Ru(0001), with a full layer of H in fcc hollows, surface Ru atom (bonded to 2 H and 9 Ru, and to N of the adsorbate; 0.1 Å above the adsorbate-free surface's top heavy atom; one of 2 alike) beside intact adsorbed Al(NMe2)3, coverage 0.99 per nm² by r2SCAN ΔSCF on r2SCAN+rVV10 geometries (remark: its lab check passed, but had no case like this; a bond of the surface opens) -> core-level Ru 3d5/2 binding energy (from the Fermi level, calibrated to one measured line) 279.89 eV, core-level Ru 3d5/2 binding-energy shift (relative to the substrate's own line) -0.10 eV, initial-state part of the Ru 3d5/2 shift (relative to the substrate's own line) -0.04 eV, final-state (screening) part of the Ru 3d5/2 shift (relative to the substrate's own line) -0.06 eV